Computed values

A sheet of SnPtTe4 (+2.4% biaxial strain in its plane) was studied in RPBE, where its strain energy equals 10.78 meV atom⁻¹ and its mean in-plane 2D stress (positive = tensile) equals 1.394 N/m.

sphalerite ZnSe ((001) in-plane biaxial strain of -1.5%) was studied in PBE, where its strain energy equals 2.696 meV atom⁻¹ and its average of the two in-plane principal stresses (tension taken as positive) equals -1.151 GPa.

layered LiCoO2 (uniaxial [0001] strain of +3%) was studied in revPBE, where its strain energy equals 4.219 meV atom⁻¹ and its axial stress under uniaxial loading (tensile positive) equals 5.641 GPa.

Within SevenNet-0 (machine-learned potential), Fe5Ni3 (C222) (-1% biaxial strain in the (001) plane) is found to have a strain energy of 1.719 meV atom⁻¹ and an average of the two in-plane principal stresses (tension taken as positive) of -2.434 GPa.

Within PBEsol, MnFe3 (R-3m) ((11-20) in-plane biaxial strain of -1%) (remark: doubtful) is found to have a strain energy of 3.355 meV atom⁻¹.

ordered NiGe0.5Si0.5 (Pmc2_1) ((001) in-plane biaxial strain of +1.5%) was studied in SevenNet-l3i5 (machine-learned potential), where its strain energy equals 2.349 meV atom⁻¹ and its average of the two in-plane principal stresses (tension taken as positive) equals 1.968 GPa.

Within PET-OMAD-S (machine-learned potential), Li2ZnSnS4 (I-42m) (+1.5% uniaxial strain along [100]) is found to have a strain energy of 0.474 meV atom⁻¹ and an axial stress under uniaxial loading (tensile positive) of 0.501 GPa.

BaSrTi2O6 (Amm2) (uniaxial [010] strain of +1.5%) was studied in rigid-ion Morse (force field) (remark: doubtful), where its strain energy equals 1.164 meV atom⁻¹ and its axial stress under uniaxial loading (tensile positive) equals 1.988 GPa.

ZnCdHg2S2Te2 (P3m1) ((0001) in-plane biaxial strain of +1%) was studied in LDA, where its strain energy equals 1.457 meV atom⁻¹ and its average of the two in-plane principal stresses (tension taken as positive) equals 0.917 GPa.

wurtzite BN (+1.5% [0001] uniaxial strain, lateral dimensions fixed) was studied in PBE+D3(BJ), where its strain energy equals 4.024 meV atom⁻¹ and its axial stress under uniaxial loading (tensile positive) equals 14.88 GPa.

MgZn5O6 (Cm) ((001) in-plane biaxial strain of +1.6%) was studied in SevenNet-l3i5 (machine-learned potential), where its strain energy equals 3.196 meV atom⁻¹ and its average of the two in-plane principal stresses (tension taken as positive) equals 2.569 GPa.

Within PET-OMat-S (machine-learned potential), Sm2YCdZn4 (R-3m) (uniaxial [0001] strain of -1%) is found to have a strain energy of 0.566 meV atom⁻¹ and an axial stress under uniaxial loading (tensile positive) of -0.844 GPa.

Within EAM (force field), antifluorite Mg2Pb ((001) in-plane biaxial strain of +1.5%) is found to have a strain energy of -0.309 meV atom⁻¹ and an average of the two in-plane principal stresses (tension taken as positive) of -0.088 GPa.

Al4SbP3 (P-43m) (+1% uniaxial strain along [001]) was studied in GFN1-xTB (tight binding), where its strain energy equals 0.403 meV atom⁻¹ and its axial stress under uniaxial loading (tensile positive) equals 0.599 GPa.

TaNbCN (P3m1) ((0001) in-plane biaxial strain of +1%) was studied in PET-OMat-S (machine-learned potential), where its strain energy equals 4.034 meV atom⁻¹ and its average of the two in-plane principal stresses (tension taken as positive) equals 5.726 GPa.

Within PET-OMAD-S (machine-learned potential), Pt6AgZn (P4/mmm) (uniaxial [100] strain of +1%) is found to have a strain energy of 0.530 meV atom⁻¹ and an axial stress under uniaxial loading (tensile positive) of 1.146 GPa.

Within MACE-MPA-0 (machine-learned potential), RuCo2Si6 (P-3m1) ((11-20) in-plane biaxial strain of -1%) is found to have a strain energy of 1.857 meV atom⁻¹ and an average of the two in-plane principal stresses (tension taken as positive) of -2.234 GPa.

GeO2 (I-4m2) (+2% biaxial strain in the (100) plane, other dimensions held) was studied in PBE, where its strain energy equals 2.155 meV atom⁻¹ and its average of the two in-plane principal stresses (tension taken as positive) equals 1.164 GPa.

Ga2AlP3 (I-4m2) ((001) in-plane biaxial strain of -1.6%) was studied in PBE, where its strain energy equals 4.718 meV atom⁻¹ and its average of the two in-plane principal stresses (tension taken as positive) equals -2.224 GPa.

Within PBEsol, Mg2Zn3CdO6 (Cm) (uniaxial [010] strain of +3%) is found to have a strain energy of 3.569 meV atom⁻¹ and an axial stress under uniaxial loading (tensile positive) of 3.060 GPa.

Al2PAs (R3m) (+2.4% biaxial strain in the (0001) plane) was studied in PBE, where its strain energy equals 12.87 meV atom⁻¹ and its average of the two in-plane principal stresses (tension taken as positive) equals 3.721 GPa.

W2MoSi6 (C222) (under biaxial strain of +2.4% in the (100) plane, other dimensions fixed) was studied in PET-OMat-S (machine-learned potential), where its strain energy equals 23.85 meV atom⁻¹ and its average of the two in-plane principal stresses (tension taken as positive) equals 11.00 GPa.

Within PET-OMat-S (machine-learned potential), HfTa2C3 (C2/m) (+3% [010] uniaxial strain, lateral dimensions fixed) is found to have a strain energy of 16.13 meV atom⁻¹ and an axial stress under uniaxial loading (tensile positive) of 14.45 GPa.

Within PET-OMAD-S (machine-learned potential), Li4SrSe2Br2 (P4/mmm) (uniaxial [110] strain of -1.5%) is found to have a strain energy of 0.714 meV atom⁻¹ and an axial stress under uniaxial loading (tensile positive) of -0.613 GPa.